{"compound": "ordered SnS0.125Se0.625Te0.25", "space_group": "#6", "method": "rev-vdW-DF2", "ΔH_f [eV per atom]": -0.42}
{"compound": "HfCrTiN3", "space_group": "#44", "method": "SevenNet-0 (machine-learned potential)", "polycrystalline shear modulus in the Voigt-Reuss-Hill approximation [GPa]": 84.39, "Hill-averaged Young's modulus [GPa]": 228.6, "Hill-averaged Poisson ratio": 0.354, "v_L (polycrystal) [km/s]": 6.560, "transverse elastic wave velocity in the polycrystal [km/s]": 3.117, "θ_D^el [K]": 481.2}
{"compound": "ordered Hg0.5Cd0.5S0.5Te0.5", "space_group": "#115", "method": "PBE+D3(BJ)", "remark": "without LO-TO splitting", "top zone-centre optical mode [cm^-1]": 246}
{"compound": "B2 AuLi", "method": "optB86b-vdW", "remark": "doubtful", "⟨v_F⟩ [10⁵ m/s]": 9.403}
{"compound": "ZnGeO3", "space_group": "#15", "system": "+2.4% uniaxial strain along [001]", "method": "PET-OMat-S (machine-learned potential)", "cell volume per atom [Å3/atom]": 12.8}
{"compound": "ordered In0.75Al0.25P", "space_group": "#38", "system": "-1% uniaxial strain along [010]", "method": "PET-MAD-S 1.6 (machine-learned potential)", "strain energy [meV atom⁻¹]": 0.711, "tension-positive uniaxial stress [GPa]": -0.931}
{"compound": "GaAlB2N4", "space_group": "Cm", "system": "+3% uniaxial strain along [001], other dimensions held", "method": "DFT (PBEsol)", "calculated E_g^dir [eV]": 3.572}
{"compound": "Mn2Co21B6", "space_group": "#225", "method": "DFT (PBE)", "unit-cell parameter a [Å]": 10.41}